Computed values

Crystal  Space group  Case  Theory  Remark  Result
tetragonal CeIr2Ge2(100) surface  P4/nmm  4.2 Å thin film  SevenNet-l3i5 (machine-learned potential)  -  surface energy σ 1.15 J m-2
BeZn2Te3  -  film with its surfaces parallel to the (100) planes, parent-cubic {110} orientation, thickness of about 8 Å, with replacement of the outermost tellurium by sulfur  LDA  -  theoretical band-gap energy 1.30 eV
monoclinic Rb2NiAs2  C2/c  point defect Co_Ni, 1/6 substitution  PBEsol  -  net μ_spin per cell 1 μB; maximum spin magnetic moment on a single atom 0.836 μB
monoclinic TlCuTiTe3  P21/m  -  PET-OMat-S (machine-learned potential)  -  heat of formation -0.48 eV atom⁻¹
WSi  -  film with its surfaces parallel to the (101) planes, t ≈ 11 Å, outermost Si atoms replaced with Al  PBEsol  -  mean NN distance 2.563 Å; thickness between the outermost atoms 10.37 Å; substituent–host nearest-neighbor distance in the film 2.613 Å
triclinic TiAgF6  P-1  -  PBE0  doubtful  theoretical widest band gap in the vicinity of the Fermi level 3.329 eV
tetragonal Rh5InAl4(101) surface  P4/mmm  8.7 Å thin film  HSE06  -  electron work function 3.69 eV
monoclinic CrPd2Au6(001) surface  C2/m  18.2 Å thin film  TM  not the ground state  magnetic moment 0.44 μ_B/atom